We ran r2SCAN with HSE06 band edges on an interstitial hydrogen atom (H_i) in Zn3MgSe4 [P-43m] (ordered structure, atoms exchanged with the bulk elements) (remark: a lower state may be missing; not checked against measurements) and found that its formation energy ΔE_f with the Fermi level at the center of the bandgap is 1.17 eV and its most stable charge state with the Fermi level at midgap is 1 e.